First-principles data

- Ba2SiS4 (Ama2), neutral S-on-Si antisite, 28-atom cell: DFT-HSE06 average outward breathing displacement of the defect's nearest neighbours 0.116 Å, maximum atomic displacement in the host lattice 0.546 Å
- YMn2Al5 (I4/mmm), neutral Mn vacancy, 32-atom cell: DFT-r2SCAN average outward breathing displacement of the defect's nearest neighbours -0.022 Å, maximum atomic displacement in the host lattice 0.119 Å
- ordered Ge0.5SiSn0.5C (P63mc), Sn_Ge^×, 36 atoms per supercell: DFT-r2SCAN average outward breathing displacement of the defect's nearest neighbours 0.132 Å, maximum atomic displacement in the host lattice 0.150 Å
- Cs3OsO4 (I4/mmm), Va_O^×, 32 atoms per supercell: DFT-r2SCAN average outward breathing displacement of the defect's nearest neighbours 0.357 Å, maximum atomic displacement in the host lattice 0.556 Å
- SnGe8Si3 (Pmm2), neutral Ge vacancy (site 6 of 8), 24-atom cell: DFT-r2SCAN average outward breathing displacement of the defect's nearest neighbours -0.612 Å, maximum atomic displacement in the host lattice 2.346 Å
- In8P7As (Amm2), neutral In vacancy (site 2 of 6), 32-atom cell: DFT-r2SCAN average outward breathing displacement of the defect's nearest neighbours -0.142 Å, maximum atomic displacement in the host lattice 0.157 Å
- Mn2Ni3Ge (R-3m), neutral Ni-on-Ge antisite, 24-atom cell: DFT-r2SCAN average outward breathing displacement of the defect's nearest neighbours 0.006 Å, maximum atomic displacement in the host lattice 0.088 Å
- Ba9SrCa2 (P4/mmm), Ca_Ba^× (site 1 of 4), 24 atoms per supercell: DFT-r2SCAN average outward breathing displacement of the defect's nearest neighbours -0.075 Å, maximum atomic displacement in the host lattice 0.075 Å
- Sc4Pd2AgIn (R-3m), neutral Sc-on-In antisite, 32-atom cell: DFT-r2SCAN (remark: doubtful: the result may have an error that comes from the set-up or the analysis) average outward breathing displacement of the defect's nearest neighbours -0.048 Å
- CsMnTe2 (P-1), Va_Te^× (3-fold site), 32 atoms per supercell: DFT-r2SCAN average outward breathing displacement of the defect's nearest neighbours 0.327 Å, maximum atomic displacement in the host lattice 0.635 Å
- Mo3Ge4Si2 (C2/m), Va_Mo^× (next to 5 Ge and 5 Si), 27 atoms per supercell: DFT-r2SCAN average outward breathing displacement of the defect's nearest neighbours -0.041 Å, maximum atomic displacement in the host lattice 0.080 Å
- Y2HfN3 (P-3m1), neutral Y-on-Hf antisite, 24-atom cell: DFT-r2SCAN average outward breathing displacement of the defect's nearest neighbours 0.086 Å, maximum atomic displacement in the host lattice 0.086 Å